First-principles data

MgAg4 (C2/m); r2SCAN; product of resistivity and electron mean free path along the least favourable axis: 10.6 ×10⁻¹⁶ Ω m²
Fe3Al2 (No. 43); r2SCAN; product of resistivity and electron mean free path along the least favourable axis: 20.3 ×10⁻¹⁶ Ω m²; current spin polarization: 65 %
Sc2Ir5Ge (No. 55); r2SCAN; EFG Vzz (Sc): -1.00 ×10²¹ V/m²; EFG asymmetry parameter η at the Sc site: 0.19; magnitude of e²qQ/h at the Sc site: 5.32 MHz; highest-frequency Sc NQR line: 1.13 MHz; EFG Vzz (Ge): -7.41 ×10²¹ V/m²; EFG asymmetry parameter η at the Ge site: 0.43
Zr6IrGe2 (P-62m); r2SCAN; color coordinate L*: 78; color coordinate a*: -2; b* (CIELAB color): 2; CIELAB chroma C*: 3
Y2MgCu3Ga4 (P-4m2); r2SCAN; free-carrier plasma frequency: 5.47 eV; RMS Fermi velocity: 6.58 ×10⁵ m/s; ρ0λ product: 11.4 ×10⁻¹⁶ Ω m²; plasma frequency along the direction where it is lowest: 4.54 eV; ħω_p (max): 5.88 eV; figure of merit ρλ along the optimal transport axis: 9.83 ×10⁻¹⁶ Ω m²
CaC2O4·3H2O (P-1); r²SCAN+rVV10; K0: 30 GPa
β-TiFeH (No. 51); r2SCAN; modulus of rigidity (G): 88.6 GPa; modulus of elasticity: 218 GPa; Poisson's ratio (μ): 0.23; crystal density: 5.94 g/cm3; bulk modulus: 134 GPa; elastic anisotropy index Aᵁ: 0.13
AgCd5Cl12 (No. 12); r²SCAN+rVV10; average spin moment per Ag atom including induced moments: 1 Bohr magnetons
PaUSb4 (No. 99); r²SCAN+rVV10; formation energy per atom: -0.58 eV per atom
LiUSnS4 (Imma); HSE06; calculated band gap: 0.00 eV
NaAgCu2Cl4 (No. 121); r2SCAN; in-plane (ab) electron effective mass: 0.37 mₑ; electron effective mass me* along the c direction: 0.35 mₑ
CdZrCl6 (No. 162); r²SCAN+rVV10; mean Cd Bader volume: 16.3 Å^3; mean Zr Bader volume: 11.6 Å^3; mean Cl Bader volume: 31.4 Å^3